Calculations on Al2Li2SeSCl4 (P2/c, monoclinic) with HSE06 hybrid DFT yield a computed Eg^dir of 5.51 eV. With AFQMC on cohesion (against r2SCAN+rVV10), we obtain for boron subphosphide (R-3m, rhombohedral) an AFQMC correction to E_coh of -0.27 eV per atom. Calculations on Ga2HgHfY (Pmc2_1, orthorhombic) (spin-unpolarized) with r2SCAN meta-GGA yield a bulk modulus K of 94 GPa. With r2SCAN meta-GGA, we obtain for La2MgTiAl2 (C2/m) a crystal density of 4.59 g/cm3, a decomposition energy ΔEd (compound minus competing phases) of 93 meV/atom, a cohesive energy of 3.84 eV per atom and a total density of states (TDOS) at EF of 0.60 per eV per atom. With r2SCAN meta-GGA, we obtain for AlBaNaF6 (F-43m, cubic) a magnetization M of 0.00 Bohr magnetons per atom. Calculations on GeIrS (P2_1/c, monoclinic) with r2SCAN meta-GGA yield a crystal density of 9.91 g/cm3, a decomposition energy ΔEd (compound minus competing phases) of 17 meV/atom and a cohesive energy of 5.18 eV per atom. Calculations on KPtSb (P213) with r2SCAN meta-GGA yield a cell volume per atom of 29.8 Å³ per atom. Calculations on IrFeSr2O6 (P4/mmm, tetragonal) with r2SCAN meta-GGA yield a cell volume per atom of 12.0 Å³ per atom. Calculations on GdB2C (Cmmm, orthorhombic) with r2SCAN meta-GGA yield a cell volume per atom of 11.1 Å³ per atom. Calculations on FeB2O3F2 (Cmc2_1, orthorhombic) with r2SCAN+U yield a cell volume per atom of 10.1 Å³ per atom. Calculations on Ir2KB2 (I4/mmm, tetragonal) with r2SCAN meta-GGA yield a computed band-gap energy of 0.00 eV. Calculations on RaAg2Hg2S4 (I4/mcm) with r2SCAN+rVV10 yield a crystal density of 6.22 g/cm3 and a cohesive energy of 3.07 eV per atom. With r2SCAN meta-GGA, we obtain for manganese(II) hexacyanoruthenate(II) (P-31m, trigonal) a formation energy from the elements of -0.02 eV per atom. Calculations on mercuric chromate (P2_1/c, monoclinic) with r2SCAN+rVV10 yield a bulk modulus K of 36 GPa. Calculations on SnCsCl5 (P-1, triclinic) with r2SCAN+rVV10 yield a cell volume per atom of 28.9 Å³ per atom. With r2SCAN meta-GGA, we obtain for Ca2GeO4 (Cmce) a crystal density of 4.42 g/cm3, a decomposition energy ΔEd (compound minus competing phases) of 95 meV/atom and a cohesive energy of 5.48 eV per atom. Experimentally, Ca2GeO4 (γ, olivine type, Pnma) has a density of 3.53 g/cm³.